DFT-PBEsol gives RbKRhF6 (space group F-43m) (uniaxially strained by -1.5% along [001]) a calculated band gap of 0.0 eV. DFT-r2SCAN gives Ba3ZrTi2O9 (space group P-3m1) an energy of formation of -3.5 eV per atom. DFT-PBEsol predicts that BaPbTi2O6 (space group P4/mmm) (+1% biaxial strain in the (110) plane) has an energy relative to the unstrained cell of 2.609 meV/atom and a mean in-plane stress, positive in tension of 3.586 GPa. DFT-PBE predicts that Pb2HfTiO6 (space group Amm2) has a calculated band gap of 2.3 eV.